DFT results

formula; case; functional; remark; ground-state partial charge on Hf from Bader analysis [e]; Bader charge on Hf in the core-hole state, including the charge of the hole [e]; screening electrons gained by the adsorbate with the core hole (Bader count, which overstates charge transfer)
(-111)-oriented monoclinic HfO2 with a hydroxylated surface holding 2.3 terminal OH, 2.3 bridged OH and 2.3 H2O per square nanometre; Hf atom (bonded to 4 N, and to O of the surface) of intact adsorbed Hf(NMe2)4, surface coverage 0.76 nm⁻²; r2SCAN on r2SCAN+rVV10 geometries; "at best metastable, as a reacted form is lower; a bond of the surface opens"; 2.39; 2.38; 0.16